Calculated properties

cubic Zn3BeTe4 (P-43m) / r2SCAN0, of the electrons alone, at long wavelengths / refractive index anisotropy (Δn) 0.000 / refractive index (RI) 2.611